DFT results

Within DFT (r2SCAN), IrMg2RuSn4 in #38 is found to have a unscreened plasma energy of free electrons of 3.71 eV, a least unscreened plasma energy over polarisations of 2.77 eV, a lowest plasmon of 15.87 eV, a sunlight absorbed by an opaque piece of 48 %, a daylight through a 10 nm film of 24 % and a width of hyperbolic range of 0.00 eV.
AgAlGa3 in #51 was studied in DFT (r2SCAN), where its unscreened plasma energy of free electrons equals 6.42 eV, its least unscreened plasma energy over polarisations equals 5.51 eV, its lowest plasmon equals 13.35 eV, its plasmonic quality −ε1/ε2 at 633 nm equals 0.93, its sunlight absorbed by an opaque piece equals 20 % and its daylight through a 10 nm film equals 11 %.
CuGeTb in #186 was studied in DFT (r2SCAN), where its unscreened plasma energy of free electrons equals 2.55 eV, its least unscreened plasma energy over polarisations equals 1.63 eV, its lowest plasmon equals 14.94 eV, its plasmonic quality −ε1/ε2 at 633 nm equals 0.33, its sunlight absorbed by an opaque piece equals 47 % and its daylight through a 10 nm film equals 32 %.
Within DFT (r2SCAN), Ir3Rh3Ti2 in #6 is found to have a unscreened plasma energy of free electrons of 4.74 eV, a least unscreened plasma energy over polarisations of 4.60 eV, a lowest plasmon of 10.80 eV, a sunlight absorbed by an opaque piece of 37 %, a daylight through a 10 nm film of 9 % and a width of hyperbolic range of 0.00 eV.
AuBiCa4O in #107 was studied in r²SCAN+rVV10, where its unscreened plasma energy of free electrons equals 2.19 eV, its least unscreened plasma energy over polarisations equals 2.11 eV, its lowest plasmon equals 1.51 eV, its width of clear window above plasmon equals 0.00 eV, its sunlight absorbed by an opaque piece equals 64 % and its daylight through a 10 nm film equals 57 %.
Ga2Nb2V in #127 was studied in DFT (r2SCAN), where its unscreened plasma energy of free electrons equals 3.15 eV, its least unscreened plasma energy over polarisations equals 2.73 eV, its lowest plasmon equals 6.54 eV, its sunlight absorbed by an opaque piece equals 45 %, its daylight through a 10 nm film equals 23 % and its width of hyperbolic range equals 0.00 eV.
Within DFT (r2SCAN), Au5BaGa3 in #63 is found to have a unscreened plasma energy of free electrons of 3.86 eV, a least unscreened plasma energy over polarisations of 3.31 eV, a lowest plasmon of 10.88 eV, a plasmonic quality −ε1/ε2 at 633 nm of 0.65, a sunlight absorbed by an opaque piece of 34 % and a daylight through a 10 nm film of 28 %.
As3SeTe4Y8 in #166 was studied in r²SCAN+rVV10, where its unscreened plasma energy of free electrons equals 3.37 eV, its least unscreened plasma energy over polarisations equals 2.56 eV, its lowest plasmon equals 16.32 eV, its sunlight absorbed by an opaque piece equals 58 %, its daylight through a 10 nm film equals 62 % and its width of hyperbolic range equals 0.49 eV.
Within DFT (r2SCAN), CuMgPd6 in #123 is found to have a unscreened plasma energy of free electrons of 5.95 eV, a plasmonic quality −ε1/ε2 at 633 nm of 0.62, a sunlight absorbed by an opaque piece of 29 %, a daylight through a 10 nm film of 25 %, a width of hyperbolic range of 0.00 eV and a mean interband ε2 from 800 to 2500 nm of 35.
Nb2Pt3Rh3 in #47 was studied in DFT (r2SCAN), where its unscreened plasma energy of free electrons equals 3.77 eV, its least unscreened plasma energy over polarisations equals 3.55 eV, its sunlight absorbed by an opaque piece equals 38 %, its daylight through a 10 nm film equals 9 %, its width of hyperbolic range equals 0.00 eV and its mean interband ε2 from 800 to 2500 nm equals 41.
AlCuHfNi in #187 was studied in DFT (r2SCAN), where its unscreened plasma energy of free electrons equals 3.50 eV, its least unscreened plasma energy over polarisations equals 2.02 eV, its lowest plasmon equals 15.28 eV, its sunlight absorbed by an opaque piece equals 49 %, its daylight through a 10 nm film equals 27 % and its width of hyperbolic range equals 0.00 eV.
Mg3Ni2Si4 in #12 was studied in DFT (r2SCAN), where its unscreened plasma energy of free electrons equals 4.90 eV, its least unscreened plasma energy over polarisations equals 3.27 eV, its lowest plasmon equals 16.77 eV, its sunlight absorbed by an opaque piece equals 42 %, its daylight through a 10 nm film equals 26 % and its width of hyperbolic range equals 0.00 eV.
Fe6GaMn in #187 was studied in DFT (r2SCAN), where its unscreened plasma energy of free electrons equals 3.41 eV, its least unscreened plasma energy over polarisations equals 2.69 eV, its lowest plasmon equals 14.95 eV, its sunlight absorbed by an opaque piece equals 39 %, its daylight through a 10 nm film equals 15 % and its width of hyperbolic range equals 0.00 eV.
Bi2F11Zr in #72 was studied in DFT (r2SCAN), where its unscreened plasma energy of free electrons equals 1.51 eV, its least unscreened plasma energy over polarisations equals 0.31 eV, its lowest plasmon equals 1.76 eV, its width of clear window above plasmon equals 1.91 eV, its sunlight absorbed by an opaque piece equals 81 % and its daylight through a 10 nm film equals 95 %.
Within DFT (r2SCAN), Ge2ScZr in #38 is found to have a unscreened plasma energy of free electrons of 3.35 eV, a least unscreened plasma energy over polarisations of 2.27 eV, a lowest plasmon of 17.12 eV, a sunlight absorbed by an opaque piece of 49 %, a daylight through a 10 nm film of 26 % and a width of hyperbolic range of 0.00 eV.
Within DFT (r2SCAN), Ba3Mg3Sn8 in #71 is found to have a unscreened plasma energy of free electrons of 3.27 eV, a least unscreened plasma energy over polarisations of 2.19 eV, a lowest plasmon of 11.17 eV, a sunlight absorbed by an opaque piece of 46 %, a daylight through a 10 nm film of 25 % and a width of hyperbolic range of 0.00 eV.
Bi2Nb3Se6 in P63/mcm was studied in r²SCAN+rVV10, where its unscreened plasma energy of free electrons equals 2.10 eV, its lowest plasmon equals 19.30 eV, its sunlight absorbed by an opaque piece equals 60 %, its daylight through a 10 nm film equals 36 %, its width of hyperbolic range equals 0.00 eV and its mean interband ε2 from 800 to 2500 nm equals 8.7.
AlLaNiPd in #164 was studied in DFT (r2SCAN), where its unscreened plasma energy of free electrons equals 4.37 eV, its least unscreened plasma energy over polarisations equals 3.26 eV, its lowest plasmon equals 12.12 eV, its plasmonic quality −ε1/ε2 at 633 nm equals 0.06, its sunlight absorbed by an opaque piece equals 40 % and its daylight through a 10 nm film equals 33 %.
Within r²SCAN+rVV10, Br2IRu in #38 is found to have a unscreened plasma energy of free electrons of 0.63 eV, a least unscreened plasma energy over polarisations of 0.56 eV, a lowest plasmon of 4.17 eV, a width of clear window above plasmon of 0.00 eV, a sunlight absorbed by an opaque piece of 73 % and a daylight through a 10 nm film of 56 %.
Within DFT (r2SCAN), Ba2Pt in #225 is found to have a unscreened plasma energy of free electrons of 3.42 eV, a lowest plasmon of 2.31 eV, a width of clear window above plasmon of 0.00 eV, a plasmonic quality −ε1/ε2 at 633 nm of 1.1, a sunlight absorbed by an opaque piece of 48 % and a daylight through a 10 nm film of 78 %.
Ca3Pd4Sb2 in #12 was studied in DFT (r2SCAN), where its unscreened plasma energy of free electrons equals 3.03 eV, its least unscreened plasma energy over polarisations equals 0.65 eV, its lowest plasmon equals 11.06 eV, its plasmonic quality −ε1/ε2 at 633 nm equals 0.24, its sunlight absorbed by an opaque piece equals 47 % and its daylight through a 10 nm film equals 39 %.
Within DFT (r2SCAN), NiAs-type STi is found to have a unscreened plasma energy of free electrons of 3.38 eV, a plasmonic quality −ε1/ε2 at 633 nm of 0.22, a sunlight absorbed by an opaque piece of 41 %, a daylight through a 10 nm film of 28 % and a mean interband ε2 from 800 to 2500 nm of 40.
Within DFT (r2SCAN), Ir2NiTe4 in #227 is found to have a unscreened plasma energy of free electrons of 1.73 eV, a lowest plasmon of 19.24 eV, a sunlight absorbed by an opaque piece of 51 %, a daylight through a 10 nm film of 26 % and a mean interband ε2 from 800 to 2500 nm of 34.
Within DFT (r2SCAN), Li2MgRhO4 in P2/m is found to have a unscreened plasma energy of free electrons of 1.38 eV, a least unscreened plasma energy over polarisations of 0.62 eV, a lowest plasmon of 0.80 eV, a width of clear window above plasmon of 0.79 eV, a sunlight absorbed by an opaque piece of 80 % and a daylight through a 10 nm film of 83 %.